First-principles data

Q: What does ωB97M-V//ωB97X-D3(BJ) give for the gas-phase reaction between SiCl$_4$ and CH$_3$ yielding SiCl$_3$ and CH$_3$Cl by abstraction?
A: The 298 K reaction enthalpy is 109.3 kJ/mol, the molar Gibbs energy change on reaction at 100 °C and a pressure of 1 bar is 99.2 kJ/mol, the molar Gibbs energy change on reaction at 200 °C and a pressure of 1 bar is 97.0 kJ/mol, the molar Gibbs energy change on reaction at 300 °C and a pressure of 1 bar is 95.0 kJ/mol and the molar Gibbs energy change on reaction at 400 °C and a pressure of 1 bar is 93.3 kJ/mol.

Q: What does ωB97M(2)//PBE0-D3(BJ) give for the gas-phase reaction Se(OEt)2 + H2O → Se(OH)(OEt) + EtOH (remark: not checked against measurements)?
A: The ΔH_298K for the reaction is 17.8 kJ/mol.